Computed values

We ran TASK on PtAgNaH6 in P312 and found that its reciprocal of the direction-averaged inverse hole effective mass is 0.626 m₀.
When AuRb3I2 in I4/mmm is calculated with r²SCAN-L (remark: doubtful), the reciprocal of the direction-averaged inverse hole effective mass is 2.116 m₀.
We ran TM on Ca3MgPBiI2 in Pm and found that its reciprocal of the direction-averaged inverse hole effective mass is 0.433 m₀.
We ran LDA on InIrZrMg in F-43m and found that its reciprocal of the direction-averaged inverse hole effective mass is 0.555 m₀, its G_Hill is 54.63 GPa, its aggregate Young's modulus Y (VRH) is 146.3 GPa, its elastic tensor component C11 is 179.0 GPa and its elastic tensor component C12 is 137.8 GPa.
We ran r2SCAN on RhNaS2 in R-3m and found that its reciprocal of the direction-averaged inverse hole effective mass is 1.412 m₀.
When Ca5S4Se in C2/m is calculated with r2SCAN, the reciprocal of the direction-averaged inverse hole effective mass is 0.563 m₀.
We ran r²SCAN+D3(BJ)-ATM on Li2Rb3I5 in Immm and found that its reciprocal of the direction-averaged inverse hole effective mass is 0.941 m₀.
When InAuTe2 in I-42m is calculated with LDA, the reciprocal of the direction-averaged inverse hole effective mass is 0.437 m₀.
We ran r2SCAN on ZnCd3RbPAs2 in Pmm2 (remark: doubtful) and found that its reciprocal of the direction-averaged inverse hole effective mass is 0.809 m₀.
We ran PBEsol on MoLiNa2F6 in Fm-3m (remark: doubtful) and found that its reciprocal of the direction-averaged inverse hole effective mass is 5.482 m₀.
When Ba2AlTaO6 (barium aluminum tantalate) in Fm-3m is calculated with r²SCAN+D3(BJ)-ATM (remark: doubtful), the reciprocal of the direction-averaged inverse hole effective mass is 1.225 m₀.
We ran r2SCAN on ZnPb4S4Se in R3m and found that its reciprocal of the direction-averaged inverse hole effective mass is 0.781 m₀.
We ran BEEF-vdW on PbCa3O5 in P-43m and found that its reciprocal of the direction-averaged inverse hole effective mass is 1.880 m₀.
When NaPSe2 in R-3m is calculated with r2SCAN (remark: doubtful), the reciprocal of the direction-averaged inverse hole effective mass is 0.707 m₀.
We ran LDA (VWN) on AsSeCl in P6_3mc and found that its reciprocal of the direction-averaged inverse hole effective mass is 0.774 m₀.
We ran BEEF-vdW on GaKS3 in Cmc2_1 and found that its reciprocal of the direction-averaged inverse hole effective mass is 1.624 m₀.
When ScZnCsF6 in P312 is calculated with PBEsol (remark: doubtful), the reciprocal of the direction-averaged inverse hole effective mass is 6.439 m₀.
We ran r2SCAN on CdRuCaH6 in Cm (remark: doubtful) and found that its reciprocal of the direction-averaged inverse hole effective mass is 8.206 m₀.
We ran optPBE-vdW on Pb2Zn2Se3Te in Cm and found that its reciprocal of the direction-averaged inverse hole effective mass is 0.298 m₀.
We ran r2SCAN on AgSr2Sb in R-3m (remark: doubtful: the gap is so narrow that the bands may be inverted) and found that its reciprocal of the direction-averaged inverse hole effective mass is 0.082 m₀.
When ZnCdMg2Te2Se2 in Pmm2 is calculated with vdW-DF3-opt1, the reciprocal of the direction-averaged inverse hole effective mass is 0.301 m₀ and the ΔE_mix vs. Pmm2 Mg2CdZnTe4 and Pmm2 Mg2CdZnSe4 is 18.92 meV/atom.
We ran LDA on SnMg2SiAs4 in I-4 and found that its reciprocal of the direction-averaged inverse hole effective mass is 0.246 m₀.
We ran mBJ on AlCaSbO in P6_3mc and found that its reciprocal of the direction-averaged inverse hole effective mass is 0.339 m₀.
When HfSiGe2O8 in Cmmm is calculated with PBEsol, the reciprocal of the direction-averaged inverse hole effective mass is 1.681 m₀, the G_Hill is 133.3 GPa, the aggregate Young's modulus Y (VRH) is 336.6 GPa, the Poisson's ratio (Hill) is 0.263 and the polycrystalline longitudinal sound velocity is 7.796 km/s.